{"compound": "CdIn₂Se₄ (cadmium indium selenide)", "space_group": "P4̄2m, tetragonal", "method": "r2SCAN+rVV10", "net magnetic moment μ [Bohr magnetons per atom]": 0.00}